First-principles data

formula & symmetry & case & theory & remark & result & measured \\
\hline
LaKF4 & P4/mmm, no. 123 & with the lattice vectors of LaAgF4 & HSE06 hybrid DFT & doubtful & harmonic mean of the directional hole effective masses 2.559 m_e & - \\
Ti2PdNi3Al2 & P3m1 & - & PBEsol+DMFT & - & largest paramagnetic-state d-shell local moment at long times 0.148 Bohr magnetons; largest instantaneous d-shell moment m_inst 1.623 Bohr magnetons; mass enhancement m*/m 1.186 & - \\
Ba2ScBiO6 & R-3, no. 148 & - & r2SCAN meta-GGA & doubtful: two programs disagree under PBEsol & harmonic mean of the directional hole effective masses 1.250 m_e & - \\
CoCuAl & Imma, no. 74 & - & DFT (PBEsol) & doubtful & magnetization M 0.4 μB per atom & - \\
Mn4SnC2As & P-6m2, no. 187 & - & r2SCAN meta-GGA & not the ground state; doubtful & local orbital moment on the most magnetic species 0.011 Bohr magnetons & - \\
BaTiO3 & P2_1/m, no. 11 & - & r2SCAN meta-GGA & - & computed minimum vertical band gap 4.196 eV & BaTiO3 (tetragonal, P4mm): smallest direct gap 3.13 eV (single crystal, 298 K, from k^2 extrapolation, optical absorption edge) \\
CoCu6Al7 & P2/m, no. 10 & - & r2SCAN meta-GGA & - & incompressibility 144 GPa & - \\
Ti4C5 & I4/m, no. 87 & with the lattice vectors of Ti4N5 & optB88-vdW & - & density of states within about 0.2 eV of the Fermi energy 0.360 states/eV per atom & - \\
AuCuSe & Cmcm & on the lattice of AuCuS & r2SCAN meta-GGA & - & computed bandgap 0.0 eV & - \\
Zr6PdSe2 & P-62m, no. 189 & - & HSE06 hybrid DFT & - & computed bandgap 0.0 eV & - \\
PbHg4S3Te2 & I4/mmm, no. 139 & - & MS-PBEl & doubtful: it includes the strain energy of another functional's geometry & E_f 0.0 eV/atom & - \\
Pt3Mn4 & R3 & at 20 GPa & DFT (PBEsol) & not the ground state; doubtful: the cells may be in different spin or electronic states, so their differences needn't come from the stated change & density of states within about 0.2 eV of the Fermi energy 1.185 states/eV per atom; spin polarization around the Fermi energy 6.44 %; largest single-site spin moment (m_max) 1.240 Bohr magnetons & - \\